beryllium aluminium oxide (BeAl2O4) (No. 227), Cl interstitial (Cl_i)
functional: r2SCAN+rVV10, against HSE06's band edges
donor level below the CBM: 3.72 eV
acceptor ionization energy: 5.56 eV
depth ΔE of the deepest defect level from the closer of E_c and E_v: 3.72 eV